Simulation summary

Within r2SCAN, C₂Cr₃N (P6̄2m) (spin-orbit: if heavy) is found to have an electrical resistivity of a square nanowire 8 nm wide at room temperature (r2SCAN, with any SOC correction) of 9.3 μΩ-cm. Within r2SCAN, Br₂CZr₂ MXene (spin-orbit: if heavy) is found to have an electrical resistivity of a square nanowire 8 nm wide at room temperature (r2SCAN, with any SOC correction) of 57.3 μΩ-cm.